Calculations on antimony at the nitrogen position in AlN (charge +3, spin 3/2, about C3v symmetry, nucleus: Al with 4 N at 1.84 to 1.96 Å and 1 Al at 2.55 Å, 4.62 Å from the atom with the most spin, mean of 3 alike) with HSE06 (remark: the ground state is unsure; the isotropic part lacks core polarization) yield a ²⁷Al Fermi contact coupling A_iso of 3.50 MHz and a ²⁷Al dipolar hyperfine coupling b (A_∥ = a_iso + 2b) of 0.98 MHz. With HSE06, we obtain for an oxygen divacancy in θ-Al₂O₃ (charge -1, spin 1/2, on the O site with 3 Al at a mean 1.83 Å and the O site with 3 Al at a mean 1.79 Å, about C1 symmetry, nucleus: Al with 3 O at 1.79 to 1.84 Å, 3.15 Å from the atom with the most spin) (remark: the isotropic part lacks core polarization) a ²⁷Al Fermi contact coupling A_iso of 336 MHz and a ²⁷Al dipolar hyperfine coupling b (A_∥ = a_iso + 2b) of 17.1 MHz.